First-principles data

compound & symmetry & case & theory & remark & result \\
\hline
MgHf6N8 & Fm-3m & - & DFT (r2SCAN) & - & crystal density 11.28 g/cc; signed distance to the hull of all other phases (positive above) 67 meV atom⁻¹; E$_{coh}$ 6.99 eV/atom; DOS(E$_{F}$) 0.12 per eV per atom \\
Li2ZnSeS & P3m1 & - & TASK & - & calculated min. direct gap minus E$_{g}$ (TASK mGGA) 0.00 eV \\
LiCuFeSnS4 & Pc & (110) surface & DFT (r2SCAN) & may be polar & specific surface energy 0.39 J/m² \\
Ir$_{3}$Co$_{2}$Fe$_{3}$ & R-3m & (32-51) face & DFT (r2SCAN) & - & specific surface energy 2.59 J/m² \\
Sc$_{4}$SeS$_{3}$ & Pm-3m & - & DFT (r2SCAN) & - & volume per atom 18.4 Å³ per atom \\
Mg$_{2}$CaP$_{2}$ & P6$_{3}$/mmc & - & DD-RSH-CAM & - & calculated bandgap energy 1.89 eV \\
SnGa$_{4}$GeTe$_{2}$ & I-42m & - & r2SCAN+rVV10 & - & formation enthalpy -0.18 eV/atom \\
LiNiGe & P4/nmm & - & DFT-PBEsol & - & bulk modulus B$_{0}$ 47 GPa \\
CsSbCl$_{3}$ & Pm-3m & (211) face & r2SCAN+rVV10 & - & E$_{vac}$ − E$_{F}$ 4.15 eV \\
CsRb$_{3}$Se$_{2}$H$_{2}$I$_{2}$ & R-3m & - & r2SCAN+rVV10 & - & bulk modulus B$_{0}$ 12 GPa \\
Al$_{2}$AgNi & Fm-3m & - & DFT (r2SCAN) & - & bulk modulus B$_{0}$ 143 GPa \\
CrGeAsO$_{6}$ & P4$_{2}$nm & temperature: 300 & r2SCAN+U & without scattering by spins & r2SCAN+U Boltzmann-transport lattice thermal conductivity κ$_{l}$ along the highest-κ direction at 300 K 42.01 W/m-K; average κ$_{L}$ at 300 K without isotope scattering (r2SCAN+U, phonon BTE) 36.88 W/m-K; a-axis lattice thermal conductivity κ$_{lat}$ at 300 K (r2SCAN+U, phonon BTE) 32.84 W/m-K; lattice contribution to the thermal conductivity along b at 300 K (Peierls–Boltzmann equation, r2SCAN with a Hubbard U correction) 32.84 W/m-K; c-axis lattice thermal conductivity at 300 K from the Boltzmann transport equation with r2SCAN+U 42.01 W/m-K \\
BeBa$_{2}$Te$_{3}$ & Pnma & - & DFT (r2SCAN) & - & shear modulus of elasticity 17 GPa; Young's modulus of elasticity 43 GPa \\
Ga$_{3}$InN$_{4}$ & P-43m & - & r2SCAN+rVV10 & - & shear modulus of elasticity 91 GPa; Young's modulus of elasticity 235 GPa \\
Ba3FeWMoO9 & P4mm & - & DFT (r2SCAN) & - & crystal density 7.32 g/cc; signed distance to the hull of all other phases (positive above) 68 meV atom⁻¹; E$_{coh}$ 5.94 eV/atom; DOS(E$_{F}$) 0.07 per eV per atom \\
InTlS$_{2}$ & R-3m & - & DFT (r2SCAN) & - & formation enthalpy -0.70 eV/atom \\
VCaO$_{2}$ & R-3m & - & DFT (r2SCAN) & - & largest local moment 2.12 μB; magnetic polarization J 0.00 T; FM stabilisation energy against the most favourable competing order -176 meV per magnetic atom \\
PdGe$_{2}$O$_{6}$ & P4$_{2}$/mnm & temperature: 300, grain: 20 & DFT (r2SCAN) & - & maximum directional lattice thermal conductivity at 300 K from the Boltzmann transport equation with r2SCAN 51.73 W/m-K; lattice contribution to the thermal conductivity at 300 K (directional average, single isotope per element, r2SCAN + BTE) 41.82 W/m-K; four-phonon (4ph) share of scattering among the phonons responsible for heat transport at 300 K from the Peierls–Boltzmann equation in r2SCAN 4.6 %; phonon mean free path at which the normalized cumulative κ$_{L}$ reaches 0.5 (BTE with r2SCAN, T = 300 K) 78.8 nm; a-axis lattice thermal conductivity at 300 K (r2SCAN, phonon BTE) 33.03 W/m-K; b-axis lattice thermal conductivity at 300 K from the Boltzmann transport equation with r2SCAN 33.03 W/m-K \\
TaCaBaN$_{3}$ & P2$_{1}$/c & - & DFT (r2SCAN) & - & shear modulus of elasticity 36 GPa; Young's modulus of elasticity 94 GPa \\
Ti2InN & P63/mmc & (10-10) surface & DFT (r2SCAN) & - & specific surface energy 1.49 J/m² \\
PdZnAs & F-43m & (331) surface & DFT (r2SCAN) & - & specific surface energy 0.84 J/m² \\
Ra$_{2}$SiO$_{4}$ & C2/m & - & DFT (r2SCAN) & - & ε$_{∞}$ (r2SCAN) 3.36 \\
Pt$_{2}$LaLiO$_{6}$ & Pmn2$_{1}$ & wavelength: 193 & hybrid DFT (HSE06) & - & n(193 nm, HSE06) 1.75; optical birefringence at a wavelength of 193 nm based on the HSE06 electronic structure 0.143 \\
Rb3Te & Pnma & (102) surface & DFT (r2SCAN) & - & specific surface energy 0.12 J/m² \\
SnPbSbO$_{6}$ & P312 & - & DFT (r2SCAN) & - & formation enthalpy -1.48 eV/atom \\
Zr2Ni2InBi & I-42d & temperature: 300 & Boltzmann equation in PET-MAD, on a structure that the potential relaxed and DFT didn't & - & average lattice thermal conductivity at 300 K from the Boltzmann transport equation with a machine-learned potential 8.06 W/m-K; lattice contribution to the thermal conductivity at 300 K, maximum over all directions (Boltzmann transport, machine-learnt potential) 8.67 W/m-K; lowest principal lattice thermal conductivity (LTC) at 300 K from a phonon BTE calculation with a machine learning potential (MLP) 6.85 W/m-K; κ$_{ph}$ anisotropy ratio (max/min, 300 K, MLFF + BTE) 1.26; direction-averaged LTC in the isotopically pure limit at 300 K (MLP-based phonon BTE) 8.16 W/m-K; average fractional linewidth Γ/ω at T = 300 K from the phonon BTE with an ML potential 0.80 % \\
Sc$_{3}$NaS$_{4}$ & R-3m & - & DFT-PBEsol & - & crystal density 3.25 g/cc; signed distance to the hull of all other phases (positive above) 6 meV atom⁻¹; DOS(E$_{F}$) 0.39 per eV per atom \\
V$_{5}$MnO$_{12}$ & Pm & - & r2SCAN+U & - & largest local moment 2.78 μB; magnetic polarization J 0.53 T; FM stabilisation energy against the most favourable competing order 3.7 meV per magnetic atom \\
La2Si2As2P3H & P21 & - & hybrid DFT (HSE06) & - & calculated bandgap energy 0.49 eV \\
ZnMgC & F-43m & - & DFT (r2SCAN) & - & formation enthalpy 0.29 eV/atom \\
Ir$_{2}$Bi$_{2}$Te$_{3}$ & R-3m & - & r2SCAN+D4 & - & volume per atom 26.4 Å³ per atom \\
SnNH$_{3}$Br$_{2}$ & Cm & - & rev-vdW-DF2 & - & magnetic moment per atom 0.00 μ_B/atom \\